## Co2Ni5Pt4 (space group C2/m, No. 12)
r2SCAN + spin-orbit coupling results
orbital moment of Co with magnetisation in the [−0.30 0 1] direction: 0.054 μB
orbital moment of Co with magnetisation in the [0.53 0 1] direction: 0.076 μB

## MnPt5Sn (space group P4/mmm, No. 123)
r2SCAN + spin-orbit coupling results
orbital moment μL of Mn for spins parallel to the c axis: 0.039 μB
orbital moment μL of Sn for spins parallel to the c axis: -0.005 μB
orbital magnetic moment of manganese with spins along the a axis: 0.024 μB
orbital magnetic moment of tin with spins along the a axis: 0.000 μB

## Fe14ZnGe (space group Cmmm, No. 65)
r2SCAN + spin-orbit coupling results
orbital moment μL of Zn for spins parallel to the c axis: -0.003 μB
m_orb(Zn) for M ∥ b: -0.003 μB

## V6MnFe (space group I4/mmm, No. 139)
r2SCAN + spin-orbit coupling results
orbital moment μL of Mn for spins parallel to the c axis: 0.008 μB
orbital moment μL of Fe for spins parallel to the c axis: 0.036 μB
orbital magnetic moment of manganese with spins along the a axis: 0.008 μB
orbital magnetic moment of iron with spins along the a axis: 0.038 μB

## RbCr(C2O4)2·2H2O (space group C2/m, No. 12)
r2SCAN + spin-orbit coupling results
orbital moment of Cr with magnetisation in the [1 0 0.14] direction: -0.020 μB

## LiRaVF6 (space group C2)
r2SCAN + spin-orbit coupling results
orbital moment of V with magnetisation in the [−0.04 0 1] direction: -0.039 μB

## Zr2Co3Zn (space group R-3m, No. 166)
r2SCAN + spin-orbit coupling results
orbital moment μL of Zr for spins parallel to the c axis: -0.012 μB
orbital magnetic moment of zirconium with spins along the a axis: -0.024 μB

## SnVF4 (space group C2/c, No. 15)
r2SCAN + spin-orbit coupling results
orbital moment of V with magnetisation in the [1 0 0.51] direction: -0.031 μB